Calculated properties

Th3Bi4 (#220), for T = 600 K by r²SCAN+rVV10 → 50% thermal conductivity accumulation frequency 40 cm-1, 90% thermal conductivity accumulation frequency 92 cm-1